Computed values

r2SCAN run on V2C (Pbcn) finished: transition temperature Tc calculated with μ* set to 0.10 = 0.18 K, transition temperature Tc calculated with μ* set to 0.16 = 0.00 K
r2SCAN run on Ta4CoP (P4/mcc) finished: transition temperature Tc calculated with μ* set to 0.10 = 0.53 K, transition temperature Tc calculated with μ* set to 0.16 = 0.00 K
r2SCAN run on Ge5Te6 (R-3m) finished: transition temperature Tc calculated with μ* set to 0.10 = 4.8 K, transition temperature Tc calculated with μ* set to 0.16 = 3.0 K
PBEsol+SOC run on Hf2Zn (I4/mmm) finished: transition temperature Tc calculated with μ* set to 0.10 = 1.0 K, transition temperature Tc calculated with μ* set to 0.16 = 0.24 K
r2SCAN run on lanthanum monogermanide (Cmcm) finished: transition temperature Tc calculated with μ* set to 0.10 = 1.4 K, transition temperature Tc calculated with μ* set to 0.16 = 0.36 K
PBEsol+SOC run on Ca2Pt3CuSi4 (P-4m2) finished: transition temperature Tc calculated with μ* set to 0.10 = 1.6 K, transition temperature Tc calculated with μ* set to 0.16 = 0.54 K
PBEsol+SOC run on Ca2IrAl3 (P6_3/mmc) finished: transition temperature Tc calculated with μ* set to 0.10 = 0.52 K, transition temperature Tc calculated with μ* set to 0.16 = 0.00 K
r2SCAN run on Sc3RhGaAl2Ge2 (Amm2) finished: transition temperature Tc calculated with μ* set to 0.10 = 0.00 K, transition temperature Tc calculated with μ* set to 0.16 = 0.00 K
r2SCAN run on Sc4Bi3Se (Cmmm) finished: transition temperature Tc calculated with μ* set to 0.10 = 0.00 K, transition temperature Tc calculated with μ* set to 0.16 = 0.00 K
r2SCAN run on LaNiSi2 (Cmcm) finished: transition temperature Tc calculated with μ* set to 0.10 = 1.1 K, transition temperature Tc calculated with μ* set to 0.16 = 0.16 K
r2SCAN run on YSi3 (I4/mmm) finished: transition temperature Tc calculated with μ* set to 0.10 = 5.2 K, transition temperature Tc calculated with μ* set to 0.16 = 2.3 K
PBEsol+SOC run on MoPd2Au (P4/mmm) finished: transition temperature Tc calculated with μ* set to 0.10 = 0.39 K, transition temperature Tc calculated with μ* set to 0.16 = 0.00 K
PBEsol+SOC run on HfTi2N (Cmmm) finished: transition temperature Tc calculated with μ* set to 0.10 = 0.00 K, transition temperature Tc calculated with μ* set to 0.16 = 0.00 K
r2SCAN run on BaPd2As2 (P4/mmm) finished: transition temperature Tc calculated with μ* set to 0.10 = 0.61 K, transition temperature Tc calculated with μ* set to 0.16 = 0.12 K
PBEsol+SOC run on CaAuSn (Imm2) finished: transition temperature Tc calculated with μ* set to 0.10 = 0.00 K, transition temperature Tc calculated with μ* set to 0.16 = 0.00 K
r2SCAN run on In4As3S (I-42m) finished: transition temperature Tc calculated with μ* set to 0.10 = 0.52 K, transition temperature Tc calculated with μ* set to 0.16 = 0.00 K
r2SCAN run on Ca3Al2Ge2 (Immm) finished: transition temperature Tc calculated with μ* set to 0.10 = 0.00 K, transition temperature Tc calculated with μ* set to 0.16 = 0.00 K
r2SCAN run on Sc3ZnO (Pm-3m) finished: transition temperature Tc calculated with μ* set to 0.10 = 0.00 K, transition temperature Tc calculated with μ* set to 0.16 = 0.00 K
r2SCAN run on D88 pentamolybdenum trisilicide finished: transition temperature Tc calculated with μ* set to 0.10 = 6.0 K, transition temperature Tc calculated with μ* set to 0.16 = 2.8 K
r2SCAN run on Sc3Ni6Al2 (Im-3m) finished: transition temperature Tc calculated with μ* set to 0.10 = 0.00 K, transition temperature Tc calculated with μ* set to 0.16 = 0.00 K
r2SCAN run on Ba4PtGa3 (Pmm2) finished: transition temperature Tc calculated with μ* set to 0.10 = 6.0 K, transition temperature Tc calculated with μ* set to 0.16 = 4.2 K
r2SCAN run on ScZr3N4 (Pm-3m) finished: transition temperature Tc calculated with μ* set to 0.10 = 8.3 K, transition temperature Tc calculated with μ* set to 0.16 = 3.5 K
r2SCAN run on ScZr3Sn2C2 (P3m1) finished: transition temperature Tc calculated with μ* set to 0.10 = 0.32 K, transition temperature Tc calculated with μ* set to 0.16 = 0.00 K
r2SCAN run on SrHg3 (P6_3/mmc) finished: transition temperature Tc calculated with μ* set to 0.10 = 3.1 K, transition temperature Tc calculated with μ* set to 0.16 = 2.1 K